Within r2SCAN, Sr₇CaIr₂O₁₂ (R32) is found to have a N_v at room temperature of 1.6e+20 cm⁻³, an energy offset ΔE to the next same-spin valence band of 0.03 eV and an energy separation between the spin-up and spin-down valence-band maxima of 0.18 eV.